Calculated properties

PBEsol gives FrRbK2BrCl3 [Pm, monoclinic] an isotropic aggregate VS of 1.540 km s⁻¹ and a Debye characteristic temperature from elastic data of 154.8 K.